compound & symmetry & theory & ρ(300 K) for 8 nm × 8 nm wire from r2SCAN [μΩ-cm] \\
\hline
ThPaB$_{4}$C$_{2}$ & Pmm2 & r2SCAN meta-GGA & 34.6 \\